Crystal & Space group & Theory & DFT+Gutzwiller mass renormalization & Gutzwiller linear specific-heat coefficient γ per f.u. [mJ/(mol K²)] & r.m.s. on-site magnetic moment per Cartesian component at the largest-moment site (Gutzwiller method) [μ_B] \\
\hline
Fe$_{2}$ScSiC & Cmcm & r2SCAN+Gutzwiller & 1.14 & 11.3 & 1.61 \\